Calculated properties

r²SCAN predicts that a He_i center in Cu8Ge3 (C2/m) has a volume that one added He atom takes up of 39.7 Å³ and a change of the cell's net moment with one He atom added of 0.00 μB. r²SCAN predicts that a He_i center in Al19Co6 (C2/m) has a volume that one added He atom takes up of 5.5 Å³ and a change of the cell's net moment with one He atom added of 0.00 μB.